Calculated properties

r²SCAN with HSE06 band edges predicts that Vac_O in NiAs-type baria (remark: further charges may be stable) has a photoluminescence linewidth at 300 K for recombination of a valence-band hole with the defect in charge state +1 of 0.45 eV.
r²SCAN+rVV10 predicts that a random solid solution of AlSb1−xPx (x = 0.109) in F-43m has an average volume per atom of 28.1 Å³/atom.
r²SCAN with HSE06 band edges predicts that F_O in KAgO in I4/mmm has a photoluminescence linewidth at 300 K for recombination of a valence-band hole with the defect in charge state 0 of 0.50 eV.
r²SCAN+rVV10 with HSE06 band edges predicts that Co on Cd's site in CdS in P63mc (site 2b at 1/3 2/3 0.17) (remark: further charges may be stable) has a number of unpaired electrons per defect of charge +1 of 4 and a number of unpaired electrons per defect of charge 0 of 3.